Calculated properties

[rev-vdW-DF2//r2SCAN+rVV10] (01-12) surface of GaF3 with one extra GaF3 unit, reaction Ga* + F* + HNMe2(g) → Ga(NMe2)* + HF(g) at the added Ga atom (originally bonded to 6 F), 2.01 nm² slab cell (remark: not checked against measurements; a state may be metastable): reaction energy ΔE for taking up the ligand = -0.44 eV
[ωB97M-V//r2SCAN+rVV10] fluorinated β-Ga2O3(010) with 11.6 F/nm², reaction Ga(CF3COO)* + F* + CF3COOH(g) → Ga(CF3COO)2* + HF(g) at a top Ga atom (originally bonded to 3 F and 2 O), 1.37 nm² slab cell (remark: not checked against measurements; the surface is metastable, as it has a lower form): reaction energy ΔE for taking up the ligand = -0.44 eV